Calculated properties

the Ag1 Ba1 F1 S1(100) surface in P4/nmm (12.6 Å film) was studied in HSE06, where its electron affinity equals 2.14 eV.
Within r²SCAN, the (110) facet of Ag-Cu compound Ag9Cu in P4/mmm (8.1 Å film) is found to have a mean distance to the nearest neighbour of 2.784 Å, a distance between the film's outermost nuclei of 6.136 Å and a shortest distance between two atoms of 2.564 Å.
Within HSE06, a neutral Sr monovacancy in Sr-Zn-Bi compound SrZnBi2 in I4/mmm (32-atom cell, from the pure elements) (remark: doubtful: it includes the strain energy of another functional's geometry) is found to have a formation energy of 2.98 eV.
ZrAl8B18 (zirconium aluminum boride) in C2/c (middle pair) was studied in HSE06 (remark: doubtful: it includes the strain energy of another functional's geometry), where its interaction energy of the pair (negative for attraction) equals 0.236 eV.
PtPd4 in I4/m was studied in MS-PBEl, where its density of states within about 0.2 eV of the Fermi level equals 1.958 states/eV per atom.
The (100) facet of Zr2TiN2 (zirconium titanium nitride) in C2/m (9.2 Å film) was studied in HSE06, where its work function equals 2.67 eV.
The (100) facet of Ta-Rh-Ni-Zn compound TaRhNiZn in I-4m2 (3.9 Å film) was studied in WC, where its density of states within about 0.2 eV of the Fermi level equals 0.616 states/eV per atom.
Ca at the Ta position in trirutile-type nickel tantalate (1 in 8) was studied in r2SCAN+rVV10 (remark: doubtful), where its theoretical gap between filled and empty levels equals 0.236 eV.
The (11-20) surface of CdZn3Se2Te2 in R3m (6.3 Å film) was studied in vdW-DF3-opt1 (remark: doubtful: it includes the strain energy of another functional's geometry), where its surface energy equals 0.43 J/m².
Within HISS+SOC, the Ba2 Ca1 O6 Se1(110) surface in Fm-3m (11.5 Å film) is found to have an ionization potential of 6.59 eV.
The (001) surface of ScSe2 in C2/m (20.9 Å film) was studied in HSE06, where its mean distance to the nearest neighbour equals 2.546 Å, its distance between the film's outermost nuclei equals 18.82 Å and its shortest distance between two atoms equals 2.364 Å.
A neutral Hf-on-Ga antisite defect (site 1 of 3) in Hf-Fe-Ga compound HfFe6Ga6 in Immm (26-atom cell) was studied in BEEF-vdW, where its density of states within about 0.4 eV of the Fermi level equals 0.620 states/eV per atom, its spin polarisation near the Fermi level equals -23.01 %, its net spin moment of the cell equals 20.73 μB and its largest spin moment on one atom equals 1.963 μB.
Within GGA-PBEsol, Pd substituting for Ni (next to 4 Fe, 4 Ni and 4 Pt) in Fe3CoPtNi3 in P4mm (1 in 12) is found to have a lattice constant a of 3.570 Å, a lattice constant c of 7.246 Å, a mean distance from the doped site to its 12 nearest neighbours of 2.601 Å and a change in volume per atom of 1.391 %.
Pd at the Au position (site 2 of 2) in Ca-Au-In compound Ca5Au4In in P4/mmm (1 in 16) was studied in GGA-PBEsol, where its density of states within about 0.4 eV of the Fermi level equals 0.551 states/eV per atom.
Within PET-OMAD-S (machine-learned potential), the (010) surface of La3Al2Sn2 in Immm (4.6 Å film) is found to have a surface energy of 0.85 J/m².
Within GGA-PBEsol, a neutral Ag-on-Ni antisite defect in Zr-Ni-Ag compound ZrNi4Ag in F-43m (24-atom cell, from the pure elements) is found to have a formation energy of 1.19 eV.